Calculated properties

MoSSe (P6$_{3}$mc) (+1.6% [1$\bar{1}$00] uniaxial strain) was studied in PBE+D3(BJ), where its a equals 3.248 angstrom, its length of lattice vector c equals 12.34 angstrom, its mass density equals 6.158 g/cm³, its mean NN distance equals 2.444 angstrom, its smallest first-neighbour distance of molybdenum equals 2.404 angstrom and its longest Mo bond length in the first coordination shell equals 2.537 angstrom.

titanium orthosilicate (TiSiO$_{4}$) (Cmmm) (+2% equibiaxial strain in (001), other strain components zero) was studied in PBE, where its mean NN distance equals 1.861 angstrom, its smallest first-neighbour distance of oxygen equals 1.825 angstrom and its longest O bond length in the first coordination shell equals 2.075 angstrom.

Within PBE+D3(BJ), Mo3ReS8 (P-6m2, hexagonal) (at 2 GPa) is found to have a density of states N(E) averaged over approximately E$_{F}$ ± 0.4 eV of 0.250 states/eV per atom.

Zn$_{4}$CI$_{4}$ (I4/mmm) was studied in LDA, where its enthalpy of formation equals 0.14 eV per atom.